With DFT-r2SCAN, we obtain for LiBaGaAs2 in C2/m an electron mass (along b) of 0.12 m_e, an electron mass (at 4° from the normal to the bc plane) of 1.3 m_e and an electron mass (at 4° from c) of 2.6 m_e.
Calculations on CaNa₂GeCl₆ in R3, rhombohedral with r²SCAN+rVV10 yield an electron mass (in the ab plane) of 3.0 m_e and an electron mass (along c) of 1.8 m_e.
Calculations on HgCuAgSiSe₄ in I4̄, tetragonal with DFT-r2SCAN yield an electron mass (in the ab plane) of 0.063 m_e and an electron mass (along c) of 0.086 m_e.
Calculations on NpCeN₂Te in I4mm, tetragonal with DFT-r2SCAN yield an electron mass (along c) of 27 m_e.
Calculations on K3GeTe3 in C2/c with r²SCAN+rVV10 yield an electron mass (at 6° from [101]) of 0.37 m_e, an electron mass (at 22° from [10−1]) of 0.62 m_e and an electron mass (along b) of 0.80 m_e.
With r²SCAN+U, we obtain for Mn₂Ba₂O₅ in Pbam, orthorhombic an electron mass (along c) of 0.65 m_e, an electron mass (along a) of 4.5 m_e and an electron mass (along b) of 5.0 m_e.
Calculations on NpRh₂Ag₃S₆ in C2/m, monoclinic with DFT-r2SCAN yield an electron mass (at 5° from [101]) of 0.49 m_e, an electron mass (along b) of 0.68 m_e and an electron mass (along [10−1]) of 1.3 m_e.
With DFT-r2SCAN, we obtain for DyPS4 in I41/acd an electron mass (in the ab plane) of 1.9 m_e and an electron mass (along c) of 1.5 m_e.
With DFT-r2SCAN, we obtain for Na2Cu2NpS4 in C2/m an electron mass (along b) of 2.3 m_e, an electron mass (at 3° from a) of 2.3 m_e and an electron mass (at 3° from the normal to the ab plane) of 7.4 m_e.
Calculations on C₉H₁₁ClN₄ in P1̄, triclinic with r²SCAN+rVV10 yield an electron mass (at 3° from b) of 3.5 m_e.
With DFT-r2SCAN, we obtain for Sn₂TiCa₂O₈ in C2/m, monoclinic an electron mass (at 4° from c) of 0.45 m_e, an electron mass (along b) of 0.63 m_e and an electron mass (at 4° from the normal to the bc plane) of 2.4 m_e.
Calculations on GaTlK₂I₄ in P2/m, monoclinic with r²SCAN+rVV10 yield an electron mass (along b) of 0.34 m_e, an electron mass (along c) of 0.36 m_e and an electron mass (normal to the bc plane) of 1.6 m_e.
Calculations on Y₃AsO₇ in Cmcm, orthorhombic with DFT-r2SCAN yield an electron mass (along a) of 0.71 m_e, an electron mass (along b) of 0.74 m_e and an electron mass (along c) of 0.82 m_e.
Calculations on Tl2CuVCl6 in P-3m1 with r²SCAN+U+rVV10 yield an electron mass (in the ab plane) of 2.4 m_e and an electron mass (along c) of 2.1 m_e.
With r²SCAN+rVV10, we obtain for Sr2(CN2)I2 in C2/m an electron mass (along b) of 0.38 m_e, an electron mass (at 19° from the normal to the bc plane) of 0.55 m_e and an electron mass (at 19° from c) of 0.71 m_e.
With DFT-r2SCAN, we obtain for K3Sc2NpS6 in C2/m an electron mass (at 6° from a) of 0.70 m_e, an electron mass (along b) of 0.80 m_e and an electron mass (at 6° from the normal to the ab plane) of 1.1 m_e.
Calculations on Pu₃FeTl₂O₁₂ in C2/m, monoclinic with DFT-r2SCAN yield an electron mass (at 20° from the normal to the ab plane) of 3.6 m_e, an electron mass (along b) of 5.8 m_e and an electron mass (at 20° from a) of 13 m_e.
Calculations on CuAlF5 in Immm with DFT-r2SCAN yield an electron mass (along c) of 9.9 m_e, an electron mass (along b) of 13 m_e and an electron mass (along a) of 30 m_e.
Calculations on C20H14F2O3 in P-1 with r²SCAN+rVV10 yield an electron mass (along b) of 24 m_e.
Calculations on TaCu₃Te₂S₂ in Cmm2, orthorhombic with DFT-r2SCAN yield an electron mass (along a) of 0.59 m_e, an electron mass (along b) of 1.3 m_e and an electron mass (along c) of 2.3 m_e.
Calculations on Cr₂Tl₃O₈ in R3̄m, rhombohedral with r²SCAN+rVV10 yield an electron mass (in the ab plane) of 5.7 m_e and an electron mass (along c) of 18 m_e.
Calculations on TeSe2 in C2 with r²SCAN+rVV10 yield an electron mass (at 29° from the normal to the ab plane) of 0.10 m_e, an electron mass (at 29° from a) of 0.21 m_e and an electron mass (along b) of 0.25 m_e.
Calculations on RhCa₂Rb₃O₆ in C2/m, monoclinic with DFT-r2SCAN yield an electron mass (at 13° from [101]) of 3.6 m_e, an electron mass (along b) of 4.0 m_e and an electron mass (at 6° from [10−1]) of 7.4 m_e.
With r²SCAN+rVV10, we obtain for CdCa₂Sb₂ in Pnma, orthorhombic an electron mass (along b) of 0.13 m_e, an electron mass (along a) of 1.1 m_e and an electron mass (along c) of 1.2 m_e.